Simulation summary

C$_{6}$H$_{13}$ClN$_{2}$ (space group Cmc2$_{1}$), under 3 GPa by rVV10 (remark: without LO-TO splitting) -> top zone-centre optical mode 3124 cm-1
AlGaCuNi (space group F$\bar{4}$3m) by HSE06 (remark: without LO-TO splitting) -> top zone-centre optical mode 279 cm-1
GaNiAuTi (space group F$\bar{4}$3m) by PBEsol (remark: without LO-TO splitting) -> top zone-centre optical mode 209 cm-1
H8NC3Cl (space group P21/c) by PBEsol (remark: without LO-TO splitting) -> top zone-centre optical mode 3002 cm-1
CuRhNb$_{4}$ (space group Cmmm) by PET-MAD-S 1.6 (machine-learned potential) (remark: without LO-TO splitting) -> top zone-centre optical mode 238 cm-1
SnNb$_{3}$O$_{8}$ (space group P2) by PET-OMat-S (machine-learned potential) (remark: without LO-TO splitting) -> top zone-centre optical mode 702 cm-1
C$_{26}$H$_{20}$N$_{2}$O$_{4}$Se$_{4}$ (space group C2/c) by r2SCAN+D3(BJ) (remark: without LO-TO splitting) -> top zone-centre optical mode 3205 cm-1
RuTaN (space group P4/nmm) by MACE-MPA-0 (machine-learned potential) (remark: doubtful: it relaxed to a cell whose proportions differ from the given one's by over 8%; without LO-TO splitting) -> top zone-centre optical mode 380 cm-1
YNaKCsCl$_{6}$ (space group F$\bar{4}$3m) by PBEsol (remark: doubtful; without LO-TO splitting) -> top zone-centre optical mode 291 cm-1
Li4FeP2 (space group Immm) by PBEsol (remark: without LO-TO splitting) -> top zone-centre optical mode 455 cm-1
ZnCa$_{2}$O$_{3}$ (space group P$\bar{3}$m1) by PBEsol+D3(BJ) (remark: without LO-TO splitting) -> top zone-centre optical mode 540 cm-1
GaNiPtLi (space group F$\bar{4}$3m) by PBEsol (remark: without LO-TO splitting) -> top zone-centre optical mode 465 cm-1
Pb$_{2}$NiBa (space group Cmcm) by PBEsol (remark: without LO-TO splitting) -> top zone-centre optical mode 188 cm-1
AlTi$_{4}$C$_{2}$N$_{3}$ (space group R3m) by PET-OMat-S (machine-learned potential) (remark: without LO-TO splitting) -> top zone-centre optical mode 699 cm-1
HgCu$_{5}$ (space group Cmmm) by MACE-MPA-0 (machine-learned potential) (remark: without LO-TO splitting) -> top zone-centre optical mode 199 cm-1
Ag$_{3}$K$_{2}$FrSb$_{2}$ (space group R$\bar{3}$m) by PBEsol (remark: without LO-TO splitting) -> top zone-centre optical mode 205 cm-1